The reaction Al(N2H4)2* + 3 F* → Al vacancy + AlF3(N2H4)2(g) at a top Al atom (originally bonded to 6 F) on α-AlF₃(011̄2), six-coordinated site (1.92 nm² surface cell) was studied in rev-vdW-DF2//r²SCAN+rVV10 (remark: not checked against measurements; a state may be metastable), where its desorption energy of the etch product equals 4.59 eV. The reaction ZrI3* + F* → ZrFI3(g) at the added Zr atom (originally bonded to 6 F) on (100) surface of β-ZrF₄ with one ZrF₄ unit added (1.54 nm² surface cell) was studied in HSE06-D3(BJ)//r²SCAN+rVV10 (remark: not checked against measurements), where its desorption energy of the etch product equals 1.70 eV. The reaction Zn(CH3)2* → Zn vacancy + Zn(CH3)2(g) at a top Zn atom (originally bonded to 5 F) on ZnF2(101) (1.32 nm² cell) was studied in HSE06-D3(BJ)//r²SCAN+rVV10 (remark: not checked against measurements; a state may be metastable), where its desorption energy of the etch product equals 1.14 eV. The reaction Sn(OiPr)* + 3 F* → Sn vacancy + SnF3(OiPr)(g) at a top Sn atom (originally bonded to 5 O and 1 F) on fluorine-terminated rutile SnO₂(110) at 9.3 F nm⁻² (1.29 nm² surface cell) was studied in rev-vdW-DF2//r²SCAN+rVV10 (remark: not checked against measurements; a state may be metastable; sensitive to the slab's thickness), where its desorption energy of the etch product equals 4.71 eV.